DFT results

formula & space group & system & functional & result & lab value \\
\hline
Cd2Co3Cu3N2 & P-4m2 & - & GGA-PBE & a-axis length 3.893 Å; cell length c 7.848 Å & - \\
Ga6In6S2Se9Te & P31m & point defect Bi_Se (site 1 of 4), 1 of 9 replaced & PBE+D3(BJ) & calculated HOMO-LUMO gap 0.000 eV & - \\
AgI4In & P2/m & - & PET-OMAD-S+D3(BJ) (machine-learned potential) & lowest q = 0 optical phonon frequency ν_opt (minus sign if imaginary) 38.43 cm⁻¹ & - \\
corundum-type O3Ti2 & R-3c & (10-11)-oriented surface, 8.3 Å thin film & PBE+U & work function Φ 3.5 eV & O3Ti2 (R-3c): work function = 3.9 eV (single crystal, (10-12) face, UHV cleaved) \\